First-principles data

crystal & system & functional & remark & energy of the crystal that it was cut from relative to the bulk monoclinic (P21/c) phase [meV per cation] \\
\hline
free-standing (111) slab of cubic (Fm-3m) HfO2 with 5 cation layers & adsorbate density 4 H2O/44 Å² on each face & PBEsol on r2SCAN+rVV10 geometries & not checked against measurements & 203.4 \\